An ultrathin sheet of Sb4SeTe5 (C2/m) (1-layer slab) was studied in PBE+D3(BJ), where its ionization energy equals 4.86 eV.
Within rSCAN, the point defect S(O) in OZr3 (P6_322) (1 out of 6) is found to have a density of states within about 0.4 eV of the Fermi level of 0.641 states/eV per atom.
Within PBE, ThCr2Si2-type As2BaPd2 is found to have a density of states within about 0.2 eV of the Fermi level of 0.437 states/eV per atom.
Sn substituting for Mo (site 2 of 2) in MoN (P63/mmc) (6.25% Sn) was studied in PBEsol, where its density of states within about 0.4 eV of the Fermi level equals 0.433 states/eV per atom.
the beta-BMo (001) surface (Cmcm) (7.7-Å-thick slab) was studied in PBEsol, where its density of states within about 0.2 eV of the Fermi level equals 0.683 states/eV per atom.
the SC16 AsGa (110) surface (7.3-Å-thick slab) was studied in LDA (remark: doubtful: the cells may differ in a second way, such as a distortion that only some of them made, so their differences needn't come from the stated change), where its electron affinity equals 4.45 eV. When AsGa (F-43m) is measured, the electron affinity is 4.07 eV (single crystal, (110) face, photoelectric threshold minus gap).
Within PBE, cubic CTa is found to have a lattice constant a of 4.478 Å, a density of 14.27 g/cm³, a mean distance to the nearest neighbour of 2.239 Å and a shortest distance between two atoms of 2.239 Å. As measured, CTa (Fm-3m) has a = 4.45 Å and a density of 14.65 g/cm³ (NaCl type, X-ray).
Within PBE+D3(BJ), Sn substituting for Ga in TlGaSeTe (P-6m2) (1 in 8) is found to have a lattice constant a of 4.146 Å, a lattice constant c of 16.41 Å, a mean distance from the doped site to its 4 nearest neighbours of 2.801 Å and a change in volume per atom of 1.151 %.
Within PET-MAD-S 1.6 (machine-learned potential), a neutral N vacancy (site 1 of 5) in HfZr3TiN5 (R3m) (40-atom cell, from the pure elements) is found to have a formation energy of 3.22 eV.
Within PBE, the point defect Cd(Al) (6-fold site) in delta-Al3Pd2 (P-3m1) (1 out of 18) is found to have a density of states within about 0.4 eV of the Fermi level of 0.273 states/eV per atom.
delafossite AgInO2 (R-3m) was studied in HSE06@PBE, where its calculated widest gap near the Fermi level equals 1.405 eV and its calculated gap between filled and empty levels equals 1.405 eV. As measured, it has a band gap of 1.92 eV (α, delafossite).
Within PW91, the PRu2Sb (010) surface (Pmn2_1) (19.4-Å-thick slab) is found to have a work function of 4.41 eV.